Formula  Space group  System  Theory  Remark  Result
Zr2CN  Pnnm  -  LDA (VWN)  -  electronic density of states near the Fermi level (within about 0.2 eV) 0.373 states/eV per atom
Al4PAsSb2  P3m1  -  TASK  doubtful  CBM effective mass 0.37 m_0
ZrHfN2O  I4mm  at 3 GPa  MS0  -  V/N 17.1 Å^3/atom
I4BrCl  C2  -  optB86b-vdW  -  calculated energy band gap 0.99 eV
Pd2AuNi5  Cmmm  -  GGA-PBEsol  -  calculated energy band gap 0.00 eV
HPbSI  C2/m  -  r²SCAN+rVV10  -  maximum zone-centre vibrational frequency of the computational cell 2641 cm^-1
VHfC  Fmmm  -  GGA-PBEsol  -  ρ 11.18 g/cm^3; average nearest-neighbor distance 2.351 Å; lattice parameter a 4.847 Å; lattice constant b 7.624 Å; length of lattice vector c 7.761 Å; mean V-site bond distance (CN = 4) 2.345 Å
GaMnGe  P4/nmm  -  r2SCAN meta-GGA  -  V/N 15.8 Å^3/atom
LiNbO3-type TiMgO3  R3c  -  GGA-PBEsol  -  CBM effective mass 1.81 m_0
RuIrLa4Ca4  I4/mmm  -  HSE06 hybrid DFT  -  V/N 36.8 Å^3/atom
RbKAuAs  P21/m  -  DD-PBE0  -  calculated energy band gap 1.76 eV
Ga2Mo3ZrC2  P3m1  -  HSE06 hybrid DFT  -  electronic density of states near the Fermi level (within about 0.2 eV) 0.327 states/eV per atom
RbCdClBr2  P21/m  -  GGA-PBEsol  -  lowest q = 0 optical phonon frequency ν_opt (minus sign if imaginary) 36.92 cm^-1; mean electronic dielectric constant ε_∞ 3.352; directionally averaged long-wavelength refractive index 1.831
MgCa2N2  C2/m  on the lattice of Ca2MnN2  GGA-PBEsol  without LO-TO splitting  highest optical phonon frequency at Γ 701 cm^-1
BaAgGe3  I4mm  -  PET-OMAD-S (machine-learned potential)  -  heat of formation -0.38 eV per atom
Si2GeSn  P3m1  -  GGA-PBEsol  -  V/N 23.8 Å^3/atom
Sr2GeO4  P21/m  at 4 GPa  HSE06 hybrid DFT  -  calculated energy band gap 5.66 eV
GaIn3As2NSb  Cm  -  AM05  doubtful: it includes the strain energy of another functional's geometry  heat of formation 0.03 eV per atom
Y4Se3S  Pm-3m  -  PET-OMAD-S (machine-learned potential)  -  lowest q = 0 optical phonon frequency ν_opt (minus sign if imaginary) 60.22 cm^-1
NiP2  Pnnm  -  vdW-DF3-opt2  doubtful: it includes the strain energy of another functional's geometry  energy relative to the pyrite phase 3.92 meV atom⁻¹
NbVB8  C2/m  -  CHGNet 0.3.0 (machine-learned potential)  without LO-TO splitting  highest optical phonon frequency at Γ 880 cm^-1
MgCN2  R-3m  +1% biaxial strain in the (11-20) plane  mBEEF  -  strain energy 1.399 meV atom⁻¹; average in-plane stress (tensile positive) 2.935 GPa
AlZnTa2  I4/mmm  -  GGA-PBEsol  -  free-carrier plasma energy averaged over all directions 5.534 eV; bare in-plane plasma frequency ω_p,ab 6.051 eV; ħω_p,c 4.317 eV; directionally averaged resistivity–mean free path product 10.63 10⁻¹⁶ Ω m²; product of resistivity and electron mean free path in the ab plane 9.396 10⁻¹⁶ Ω m²; c-axis resistivity scaling figure of merit (ρ_0λ) 14.41 10⁻¹⁶ Ω m²
GaBNAs  P-6m2  -  SevenNet-0+D3(BJ) (machine-learned potential)  doubtful: it relaxed to a cell whose proportions differ from the given one's by over 8%; without LO-TO splitting  highest optical phonon frequency at Γ 730 cm^-1